{"formula": "baddeleyite-type hafnium oxide", "case": "substitutional selenium impurity at the oxygen site, charge +1, spin 1/2, on the O site with 3 Hf at a mean 2.08 Å, about C1 symmetry, nucleus: Hf with 6 O at 2.04 to 2.19 Å and 1 Se at 2.49 Å, 2.49 Å from the atom with the most spin", "xc": "PBEsol on HSE06 geometries", "remark": "this charge is never the stable one", "atomic spin population (Voronoi partitioning) [electrons]": 0.000}
{"formula": "zircon-type hafnium silicate", "case": "fluorine–phosphorus complex (F_O–P_Si), charge +1, spin 1/2, about Cs symmetry, nucleus: P with 3 O at 1.54 Å, part of the defect and with the most spin", "xc": "HSE06", "remark": "this charge is never the stable one", "atomic spin population (Voronoi partitioning) [electrons]": 0.501, "Ns↑ − Ns↓ in the atom's PAW sphere [electrons]": 0.113, "PAW-sphere p spin population of the atom [electrons]": 0.226, "integrated d spin density inside the atomic PAW sphere [electrons]": 0.049}
{"formula": "MgO", "sg": "Fm-3m", "case": "Tc on Mg's site, charge +2, spin 3/2, about Oh symmetry, nucleus: Tc with 6 O at 2.02 Å, part of the defect and with the most spin", "xc": "r2SCAN on HSE06 geometries", "atomic spin population (Voronoi partitioning) [electrons]": 2.313}
{"formula": "rutile tin dioxide", "sg": "P42/mnm", "case": "substitutional sulfur impurity at the oxygen site, charge +1, spin 1/2, about C2v symmetry, nucleus: Sn with 5 O at 1.96 to 2.10 Å and 1 S at 2.40 Å, 2.4 Å from the atom with the most spin, mean of 2 alike", "xc": "DD-PBE0 on HSE06 geometries", "remark": "this charge is never the stable one", "atomic spin population (Voronoi partitioning) [electrons]": -0.005}
{"formula": "4H-silicon carbide", "sg": "P63mc", "case": "magnesium–oxygen complex (Mg_Si–O_C), 4H polytype, charge -1, spin 1/2, on the hexagonal site of C and the quasi-cubic site of Si, about Cs symmetry, nucleus: Si with 3 C at 1.84 Å, with the most spin", "xc": "DD-PBE0 on HSE06 geometries", "atomic spin population (Voronoi partitioning) [electrons]": 0.339}
{"formula": "diamond cubic silicon", "case": "tin–copper complex (Sn_Si–Cu_i), charge 0, spin 1/2, about C2v symmetry, nucleus: Si with 4 Si at 2.36 to 2.39 Å and 1 Cu at 2.44 Å, 2.44 Å from the atom with the most spin, mean of 2 alike", "xc": "PBEsol on HSE06 geometries", "remark": "probably depends on the cell's size", "atomic spin population (Voronoi partitioning) [electrons]": 0.018}
{"formula": "diamond-cubic Ge", "sg": "Fd-3m", "case": "Pt on Ge's site, at the measured lattice, charge -1, spin 1/2, about Cs symmetry, nucleus: Ge with 1 Pt at 2.37 Å and 3 Ge at 2.40 to 2.49 Å, 2.37 Å from the atom with the most spin", "xc": "PBEsol on HSE06 geometries", "remark": "not a gapped ground state in this method; sensitive to the k-mesh", "atomic spin population (Voronoi partitioning) [electrons]": 0.007}
{"formula": "hexagonal La2O3", "sg": "P-3m1", "case": "Al on La's site next to F on O's site, charge 0, spin 1/2, on the O site with 6 La at a mean 2.73 Å, about C1 symmetry, nucleus: La with 7 O at 2.33 to 2.74 Å, 3.86 Å from the atom with the most spin", "xc": "DD-PBE0 on HSE06 geometries", "remark": "the cell is far too small for this state", "atomic spin population (Voronoi partitioning) [electrons]": 0.005}
{"formula": "cubic Y2O3", "sg": "Ia-3", "case": "Zr on Y's site next to a vacancy of Y, charge -1, spin 1/2, on the Y site with 6 O at a mean 2.28 Å and the Y site with 6 O at a mean 2.28 Å, about C1 symmetry, nucleus: Y with 6 O at 2.23 to 2.32 Å, 2.3 Å from the atom with the most spin", "xc": "r2SCAN on HSE06 geometries", "remark": "this charge is never the stable one", "atomic spin population (Voronoi partitioning) [electrons]": -0.008}
{"formula": "wurtzite GaN", "sg": "P63mc", "case": "Ru on Ga's site, charge -1, spin 2, about Cs symmetry, nucleus: Ru with 4 N at 2.13 to 2.16 Å, part of the defect and with the most spin", "xc": "HSE06", "remark": "the ground state is unsure", "atomic spin population (Voronoi partitioning) [electrons]": 3.052, "Ns↑ − Ns↓ in the atom's PAW sphere [electrons]": 0.011, "PAW-sphere p spin population of the atom [electrons]": 0.062, "integrated d spin density inside the atomic PAW sphere [electrons]": 2.642, "f-projected spin magnetization within the atom's PAW sphere [electrons]": 0.001}
{"formula": "HfZrO4", "sg": "Pc", "case": "Mg on Hf's site next to W on Hf's site, polar orthorhombic phase, Hf and Zr in alternate (001) planes, charge +1, spin 1/2, about C1 symmetry, nucleus: Hf with 7 O at 2.02 to 2.28 Å, 2.28 Å from the atom with the most spin", "xc": "HSE06", "atomic spin population (Voronoi partitioning) [electrons]": -0.011, "PAW-sphere p spin population of the atom [electrons]": -0.001, "integrated d spin density inside the atomic PAW sphere [electrons]": -0.010}
{"formula": "carbon", "sg": "Fd-3m", "case": "beryllium–magnesium complex (Be_C–Mg_C), charge +1, spin 1/2, about Cs symmetry, nucleus: C with 4 C at 1.53 to 1.54 Å, 2.38 Å from the atom with the most spin, mean of 2 alike", "xc": "r2SCAN on HSE06 geometries", "atomic spin population (Voronoi partitioning) [electrons]": 0.034}
{"formula": "tetragonal germanium dioxide", "case": "nitrogen–vacancy complex (N_O–Va_O), charge 0, spin 1/2, about C2v symmetry, nucleus: Ge with 5 O at 1.83 to 1.87 Å, with the most spin", "xc": "HSE06", "remark": "this charge is never the stable one", "atomic spin population (Voronoi partitioning) [electrons]": 0.194, "Ns↑ − Ns↓ in the atom's PAW sphere [electrons]": 0.042, "PAW-sphere p spin population of the atom [electrons]": 0.037, "integrated d spin density inside the atomic PAW sphere [electrons]": 0.011}
{"formula": "monoclinic ZrO2", "sg": "P21/c", "case": "Ru on Zr's site, charge -1, spin 1/2, about C1 symmetry, nucleus: Zr with 7 O at 2.05 to 2.29 Å, 3.33 Å from the atom with the most spin", "xc": "DD-PBE0 on HSE06 geometries", "atomic spin population (Voronoi partitioning) [electrons]": 0.001}
{"formula": "zincblende gallium phosphide", "sg": "F-43m", "case": "tellurium–vacancy complex (Te_P–Va_P), charge +1, spin 1/2, about C1 symmetry, nucleus: P with 4 Ga at 2.35 to 2.43 Å, 5.78 Å from the atom with the most spin", "xc": "r2SCAN on HSE06 geometries", "remark": "this charge is never the stable one", "atomic spin population (Voronoi partitioning) [electrons]": 0.028}
{"formula": "α-alumina", "case": "calcium–zirconium complex (Ca_Al–Zr_Al), charge +1, spin 1/2, about C1 symmetry, nucleus: Al with 6 O at 1.85 to 1.98 Å, 1.87 Å from the atom with the most spin", "xc": "r2SCAN on HSE06 geometries", "atomic spin population (Voronoi partitioning) [electrons]": -0.004}
{"formula": "cubic indium oxide", "case": "substitutional gold impurity at the indium site, charge +1, spin 1/2, on the In site with 6 O at a mean 2.18 Å, about Ci symmetry, nucleus: In with 6 O at 2.13 to 2.23 Å, 3.87 Å from the atom with the most spin, mean of 2 alike", "xc": "PBEsol on HSE06 geometries", "remark": "this charge is never the stable one", "atomic spin population (Voronoi partitioning) [electrons]": 0.004}
{"formula": "wurtzite AlN", "sg": "P63mc", "case": "C on N's site next to C on N's site, charge -1, spin 1/2, about Cs symmetry, nucleus: Al with 3 N at 1.90 to 1.91 Å and 1 C at 1.96 Å, 4.71 Å from the atom with the most spin", "xc": "DD-PBE0 on HSE06 geometries", "atomic spin population (Voronoi partitioning) [electrons]": 0.049}
{"formula": "zincblende gallium arsenide", "sg": "F-43m", "case": "tungsten at an interstitial site, charge +1, spin 1/2, about C3v symmetry, nucleus: Ga with 4 As at 2.37 to 2.48 Å and 1 W at 2.74 Å, 2.74 Å from the atom with the most spin", "xc": "HSE06", "atomic spin population (Voronoi partitioning) [electrons]": 0.018, "Ns↑ − Ns↓ in the atom's PAW sphere [electrons]": -0.008, "PAW-sphere p spin population of the atom [electrons]": -0.015, "integrated d spin density inside the atomic PAW sphere [electrons]": 0.032}
{"formula": "zincblende Si0.5Ge0.5", "sg": "F-43m", "case": "substitutional manganese impurity at the silicon site, an ordered alloy, charge -1, spin 2, about Cs symmetry, nucleus: Ge with 3 Si at 2.37 to 2.39 Å and 1 Mn at 2.52 Å, 2.52 Å from the atom with the most spin", "xc": "r2SCAN on HSE06 geometries", "remark": "may be spin-contaminated", "atomic spin population (Voronoi partitioning) [electrons]": -0.165}